With GGA-PBEsol, we obtain for Sr substituting for Ba in LiBaP in P-6m2 (1 in 8) an energy of substitution of 0.05 eV.